{"formula": "orthorhombic GaB2As2Sb", "sg": "Imm2", "case": "(100) face, 7.1 Å slab", "xc": "r2SCAN+SOC", "remark": "doubtful: it includes the strain energy of another functional's geometry", "γ_surf [J/m2]": 0.69}
{"formula": "tetragonal Mg7InSn2", "sg": "I4/mmm", "case": "(100) face, 4.8 Å slab", "xc": "r2SCAN+D3(BJ)", "density of states within about 0.2 eV of the Fermi energy [states/eV per atom]": 0.449}
{"formula": "Ca3NbN3", "sg": "Cmcm", "case": "neutral Ca vacancy (5-fold site), 28-atom cell", "xc": "DFT-r2SCAN", "remark": "doubtful: the moment doesn't fit the electron count, so bands are partly filled on this k-mesh", "total magnetization of the cell [Bohr magnetons]": 0.667, "highest spin moment of any atom [Bohr magnetons]": 0.104}
{"formula": "Bi2InSe4I", "sg": "C2/m", "case": "neutral Se vacancy (next to 2 Bi and 1 In), 24-atom cell, from the pure elements", "xc": "r2SCAN+SOC", "remark": "doubtful: it includes the strain energy of another functional's geometry", "E_form [eV]": 1.93}
{"formula": "hexagonal Mn2Fe5Co", "sg": "P-6m2", "xc": "DFT-r2SCAN", "remark": "doubtful", "ΔH_f [eV atom⁻¹]": 0.19}
{"formula": "tetragonal RhAuIn4", "sg": "P4/mmm", "case": "(101) face, 14.8 Å slab", "xc": "BLYP", "remark": "doubtful", "density of states within about 0.2 eV of the Fermi energy [states/eV per atom]": 0.504}
{"formula": "rhombohedral PtNiF2", "sg": "R-3m", "xc": "DFT-PBEsol", "atomic volume [A^3/atom]": 15.3}
{"formula": "Hg2Zn2S3Se", "sg": "Cm", "xc": "SevenNet-0 (machine-learned potential)", "G_H [GPa]": 17.89, "E_Hill [GPa]": 48.16, "Poisson's ratio from the Hill-averaged bulk and shear moduli": 0.346, "polycrystalline longitudinal sound velocity [km/s]": 3.552, "transverse acoustic velocity v_T in polycrystalline form [km/s]": 1.724, "Debye temperature from elastic constants [K]": 198.9}
{"formula": "K₃ReH₆", "sg": "Fm3̄m", "case": "rubidium-on-potassium substitution (6-fold site), 1 out of 12", "xc": "LAK", "total magnetization of the cell [Bohr magnetons]": 8, "highest spin moment of any atom [Bohr magnetons]": 2.121}
{"formula": "tetragonal Co3Ni2Si5", "sg": "P4/mmm", "case": "(110) face, 5.9 Å slab", "xc": "DFT-HSE06", "remark": "doubtful: it includes the strain energy of another functional's geometry", "γ_surf [J/m2]": 0.80}
{"formula": "tetragonal Sn2HgS3", "sg": "I4/mmm", "case": "(110) face, 11.5 Å slab", "xc": "DFT (LDA)", "ionization potential [eV]": 4.62}
{"formula": "trigonal PdAuIn2", "sg": "P-3m1", "case": "(10-10) face, 7.3 Å slab", "xc": "MACE-MPA-0 (machine-learned potential)", "γ_surf [J/m2]": 0.57}
{"formula": "PtAgCu5Al", "sg": "R3m", "case": "Pb substituting for Ag, 1 in 4", "xc": "DFT-r2SCAN", "cell parameter a [Å]": 4.183, "c-axis lattice parameter [Å]": 21.11, "⟨d⟩ from the doped site to its 14 NNs [Å]": 2.861, "change in cell volume per atom [%]": 2.175}
{"formula": "tetragonal NbW", "sg": "P4/nmm", "case": "(100) face, 11.3 Å slab", "xc": "MACE-MPA-0 (machine-learned potential)", "γ_surf [J/m2]": 2.61}
{"formula": "orthorhombic ScTiIr", "sg": "Pnma", "case": "(100) face, 9.7 Å slab", "xc": "HSE12s", "density of states within about 0.2 eV of the Fermi energy [states/eV per atom]": 0.701}
{"formula": "cubic aluminum nitride", "sg": "F-43m", "case": "Ru substituting for Al (Ru_Al), Ru doping level: 12.5%", "xc": "DFT (LDA)", "remark": "doubtful: the moment doesn't fit the electron count, so bands are partly filled on this k-mesh", "total magnetization of the cell [Bohr magnetons]": 0.860, "highest spin moment of any atom [Bohr magnetons]": 0.459}
{"formula": "orthorhombic lead(II) oxide", "sg": "Pnma", "xc": "BEEF-vdW", "remark": "doubtful", "CBM effective mass [mₑ]": 0.30}
{"formula": "trigonal Pd7Ag2", "sg": "P-31m", "xc": "SevenNet-l3i5 (machine-learned potential)", "G_H [GPa]": 45.59, "E_Hill [GPa]": 124.2, "elastic stiffness coefficient c11 [GPa]": 231.3, "elastic stiffness coefficient c12 [GPa]": 120.5, "elastic stiffness coefficient c13 [GPa]": 102.9, "elastic stiffness coefficient c33 [GPa]": 238.6}
{"formula": "rhombohedral Mg4NiCu2", "sg": "R-3m", "xc": "SevenNet-l3i5 (machine-learned potential)", "ΔH_f [eV atom⁻¹]": -0.06}
{"formula": "HfNb2TiO8", "sg": "Pm", "xc": "PBEsol+DMFT", "largest local d moment surviving at long times in the paramagnet [Bohr magnetons]": 0.090, "maximum equal-time d-shell moment [Bohr magnetons]": 1.449}
{"formula": "hexagonal SrPt3Ga2", "sg": "P6/mmm", "case": "neutral Sr on the Ga site (Sr_Ga), 36-atom host supercell, chemical potentials taken from the elemental phases", "xc": "r2SCAN+SOC", "E_form [eV]": 2.91}
{"formula": "SnPtGe", "sg": "F-43m", "case": "neutral Sn vacancy, 24-atom cell, from the pure elements", "xc": "DFT-r2SCAN", "remark": "doubtful", "E_form [eV]": 0.92}
{"formula": "monoclinic SrTeF6", "sg": "C2/m", "xc": "DFT-PBEsol", "ΔH_f [eV atom⁻¹]": -2.77}
{"formula": "La4Ti2Zn2Bi3AsO4", "sg": "Fmm2", "xc": "DFT-r2SCAN", "atomic volume [A^3/atom]": 21.6}